formula & space group & system & functional & remark & formation energy [eV] \\
\hline
hexagonal MoSSe & P-6m2 & neutral Va_Mo center (next to 6 Se), 24-atom cell, μi = μi(pure element) & r2SCAN+rVV10 & doubtful: it includes the strain energy of another functional's geometry & 5.4 \\
C15 ZrV2 & Fd-3m & neutral Zr vacancy, 24-atom cell, Zr-rich & PBEsol & - & 3.9 \\
ThCr2Si2-type Co2LaP2 & I4/mmm & neutral Va_La center, 25-atom cell, μi = μi(pure element) & PBEsol & - & 3.9 \\
monoclinic N8NbTi7 & C2/m & neutral Va_N center (site 3 of 4), 32-atom cell, μi = μi(pure element) & r2SCAN & doubtful: it includes the strain energy of another functional's geometry & 2.7 \\